According to DFT (r2SCAN), γ-TaON has an optical dielectric constant calculated with r2SCAN of 6.72.
According to DFT (r2SCAN), Ag2SrGeS4 in I222 has an optical dielectric constant calculated with r2SCAN of 6.08.
According to DFT (r2SCAN), orthorhombic RbClO4 has an optical dielectric constant calculated with r2SCAN of 2.23.
According to DFT (r2SCAN), cubic AlN in F-43m has an optical dielectric constant calculated with r2SCAN of 4.25. When it is measured, the electronic permittivity is 4.2 (zinc blende).